| formula | theory | remark | result |
|---|---|---|---|
| amorphous Er2Hf2O7/GaN stack | r2SCAN with hybrid band edges | a learned potential made the glass; 4f levels left out | valence band offset (hole barrier) 1.176 eV |
| Pt3La/amorphous ZrO2 stack | r2SCAN with HSE06 band edges | a learned potential made the glass; doubtful | φ_Bp 3.677 eV |
| crystalline PtTa/amorphous ZrO2 stack, with 7 interfacial O atoms per nm² | r2SCAN with HSE06 band edges | a learned potential made the glass; doubtful | φ_Bp 3.452 eV |
| Be3Mg/amorphous HfO2 stack | r2SCAN with HSE06 band edges | a learned potential made the glass; doubtful | φ_Bp 4.547 eV |
| crystalline WAlC2/amorphous Al2O3 stack | r2SCAN with HSE06 band edges | a learned potential made the glass; doubtful | φ_Bp 4.012 eV |
| P6/mmm YSi2(10-10) on I-43d Bi4Si3O12(110) | r2SCAN+rVV10 with HSE06 band edges | this method failed a lab check: a barrier's change between two metals on one substrate | φ_Bp 2.88 eV |
| amorphous Sc0.6Y0.4O0.91N0.39 on GaN | r2SCAN with hybrid band edges | a learned potential made the glass | valence band offset (hole barrier) -0.377 eV |
| largely disordered Hf3Ba/amorphous ZrO2 stack, with 7 interfacial O atoms per nm² | r2SCAN with HSE06 band edges | a learned potential made the glass; doubtful | φ_Bp 4.362 eV |